Simulation summary

* TiMoN2 [P6_3/mmc]: r²SCANh net moment 0.16 μB per atom
* Pb2Ti3O8 [P2_1/m]: r²SCANh net moment 0.00 μB per atom
* BaAs2O6 [P-31m]: r²SCAN net moment 0.00 μB per atom
* AsN9 [P2_1/c]: HSE06 net moment 0.00 μB per atom
* Pr2BiTe [I4_1/amd]: r²SCAN+rVV10 (remark: 4f moments left out) net moment 0.00 μB per atom
* Ho6ErS8 [Fm-3m]: PBEsol (remark: 4f moments left out) net moment 0.00 μB per atom
* Li2Ti6O13 [C2/m]: r²SCAN net moment 0.00 μB per atom
* MgCuZn [Imma]: r²SCAN net moment 0.00 μB per atom
* Ag2GaTe3 [Imm2]: r²SCAN+rVV10 net moment 0.00 μB per atom
* PdTeCl2 [P-1]: rev-vdW-DF2 net moment 0.00 μB per atom
* W17O47 [P2/m]: r²SCANh net moment 0.03 μB per atom
* Na2ZnSi2O6 [Fdd2]: HSE06 net moment 0.00 μB per atom
* NbMn2Ni9 [P4/mmm]: r²SCAN (remark: the magnetic order is undecided) net moment 0.93 μB per atom
* Ca3CoN3 [P6_3/m]: r²SCAN (remark: the magnetic order is undecided) net moment 0.00 μB per atom
* BaSb3O6 [R-3]: r²SCAN (remark: the magnetic order is undecided) net moment 0.10 μB per atom
* Mg2Te3O8 [C2/c]: HSE06 net moment 0.00 μB per atom